Calculated properties

Ba4CuZn (P4/mmm) by PET-OMat-S (machine-learned potential) -> bulk modulus 14 GPa
BaSr3Al8 (P3m1) by HSE06 (remark: doubtful: it includes the strain energy of another functional's geometry) -> formation energy -0.2 eV per atom
Ti3Se (R-3c) by optB88-vdW (remark: doubtful: it includes the strain energy of another functional's geometry) -> formation energy -0.2 eV per atom
CrTiCN (R3m), at 7.5 GPa by rSCAN -> density of states within about 0.2 eV of the Fermi level 0.375 states/eV per atom, mean Fermi velocity 3.779 10⁵ m/s, spin polarisation near the Fermi level 51.06 %, largest spin moment on one atom 2.514 μB